DFT results

A neutral Ta monovacancy in TaNbC2 in R-3m (pure-element reservoirs, 28-atom supercell) was studied in MACE-MPA-0 (machine-learned potential), where its formation energy equals 4.27 eV.
Within GGA-PBEsol, neutral antisite Al on the In sublattice in InAl2Sb3 in Cm (pure-element reservoirs, 30-atom supercell) is found to have a formation energy of -0.05 eV.
A neutral Se vacancy in a sheet of TaSe2 (36-atom cell, Se-rich) was studied in GGA-PBE (remark: doubtful), where its formation energy equals 1.46 eV.
Within PET-OMat-S (machine-learned potential), neutral antisite Ga on the Al sublattice (site 2 of 2) in GaAl2InO6 in R3 (pure-element reservoirs, 40-atom supercell) is found to have a formation energy of 2.88 eV.